DFT results

amorphous Si3N4 with 4.3 NH2 and 4.3 NH per nm², tris(acetylacetonato)ruthenium adsorbed on a full inhibitor layer of acetic acid (bound by AcOH + NH2* → C2H3O2* + NH3; 4.3 per nm²), 1.16 nm² cell by transition-state theory on r2SCAN+rVV10 (remark: not checked against measurements; crowded by its periodic images; one patch of a glass that a learned potential made; the slab has a lower form; with estimated vibrations) => Arrhenius activation energy of molecular desorption (250 °C) 0.86 eV, log10 of the prefactor of molecular desorption in s⁻¹ (250 °C) 19.3, log10 of the rate constant of molecular desorption in s⁻¹ (150 °C) 9.0, log10 of the rate constant of molecular desorption in s⁻¹ (250 °C) 11.0, log10 of the rate constant of molecular desorption in s⁻¹ (350 °C) 12.3
a-SiO₂ with an OH site density of 4.1 sites/nm², bis(2,4-dimethylpentadienyl)ruthenium adsorbed, A = 1.45 nm² per cell by transition-state theory on r2SCAN+rVV10 (remark: not checked against measurements; one patch of a glass that a learned potential made; the slab has a lower form) => Arrhenius activation energy of molecular desorption (250 °C) 1.15 eV, log10 of the prefactor of molecular desorption in s⁻¹ (250 °C) 18.0, log10 of the rate constant of molecular desorption in s⁻¹ (150 °C) 4.3, log10 of the rate constant of molecular desorption in s⁻¹ (250 °C) 6.9, log10 of the rate constant of molecular desorption in s⁻¹ (350 °C) 8.7, log10 of the rate constant of molecular desorption in s⁻¹ (450 °C) 9.9
a-Al₂O₃ with an OH site density of 7.2 sites/nm², hexafluoroacetylacetone (enol) adsorbed, A = 1.11 nm² per cell by transition-state theory on optB88-vdW//r2SCAN+rVV10 (remark: not checked against measurements; one patch of a glass that a learned potential made; the slab has a lower form) => Arrhenius activation energy of molecular desorption (250 °C) 1.35 eV, log10 of the rate constant of molecular desorption in s⁻¹ (150 °C) 2.9, log10 of the rate constant of molecular desorption in s⁻¹ (250 °C) 6.0, log10 of the rate constant of molecular desorption in s⁻¹ (350 °C) 8.1, log10 of the rate constant of molecular desorption in s⁻¹ (450 °C) 9.6
bare ruthenium(0001), (benzene)(1,3-cyclohexadiene)ruthenium adsorbed, A = 1.01 nm² per cell by transition-state theory on optB88-vdW//r2SCAN+rVV10 (remark: not checked against measurements; crowded by its periodic images; the adsorbed molecule has a nearly broken bond) => Arrhenius activation energy of molecular desorption (250 °C) 3.31 eV, log10 of the rate constant of molecular desorption in s⁻¹ (150 °C) -19.6, log10 of the rate constant of molecular desorption in s⁻¹ (250 °C) -12.0, log10 of the rate constant of molecular desorption in s⁻¹ (350 °C) -6.9, log10 of the rate constant of molecular desorption in s⁻¹ (450 °C) -3.3